Simulation summary

crystal; space group; case; method; remark; result
monoclinic K4Sn2Ge2As2SbP; Cm, monoclinic; 1 + 1 superlattice; LDA; doubtful: it includes the strain energy of another functional's geometry; formation energy from the elements -0.3 eV/atom
YCoBi2; P4/nmm; -; r2SCAN; doubtful: it includes the strain energy of another functional's geometry; formation energy from the elements -0.4 eV/atom
tetragonal SrAgIn2Sn; I4mm, tetragonal; -; PBEsol; -; formation energy from the elements -0.4 eV/atom
hexagonal Mn2Co2SiGe; P-6m2, hexagonal; 1 + 1 superlattice; r2SCAN; doubtful; orbital magnetic moment of the most magnetic element 0.005 Bohr magnetons